According to r2SCAN, triclinic Mo4Mg3Na2O16 (P1) has a smallest energy separation to the next band among states near the valence band maximum of 0.05 eV and an absolute VBM offset between spin channels of 0.00 eV. At the a calculation of effective masses (r2SCAN on HSE06's structure, without spin-orbit coupling) level, cubic AlN (aluminium nitride) (F-43m) shows a smallest energy separation to the next band among states near the valence band maximum of 0.00 eV, a m_h* along the lightest direction of 1.38 mₑ, a hole effective mass in the heaviest direction of 1.38 mₑ, an absolute VBM offset between spin channels of 0.00 eV and a splitting between the top two valence bands at the VBM of 0.00 eV. According to a calculation of effective masses (r2SCAN on HSE06's structure, without spin-orbit coupling), zinc-blende gallium mononitride has a smallest energy separation to the next band among states near the valence band maximum of 0.00 eV, a m_h* along the lightest direction of 0.92 mₑ, a hole effective mass in the heaviest direction of 0.92 mₑ, an absolute VBM offset between spin channels of 0.00 eV and a splitting between the top two valence bands at the VBM of 0.00 eV. Experimentally, GaN (P63mc) has a hole mass of 0.6 m_e (density-of-states).